Simulation summary

ordered InSe0.75S0.25 [P3m1]
functional: PBE+D3(BJ)
effective mass of electrons: 0.09 m₀

ordered Cd0.5Zn0.5Te [P-4m2], (001) biaxial strain, ε = -3%
functional: revTPSS
effective mass of electrons: 0.09 m₀

CdSnSeTe [Ima2]
functional: r2SCAN meta-GGA
effective mass of electrons: 0.34 m₀

ZrMo2O8 [C2/c], -3% biaxial strain in the (010) plane
functional: DFT (PBE)
effective mass of electrons: 1.89 m₀

ScInN2 [Pmn21], +1.6% uniaxial strain along [001]
functional: DFT (PBEsol)
effective mass of electrons: 0.34 m₀

Zr3SiO8 [P2/m]
functional: DFT (PBEsol)
effective mass of electrons: 0.68 m₀

SrPbSn2O6 [Pmm2]
functional: mBJ
effective mass of electrons: 0.28 m₀

BaSrHfTiO6 [Pmmm], +1% biaxial strain in the (100) plane
functional: DFT (PBEsol)
effective mass of electrons: 0.63 m₀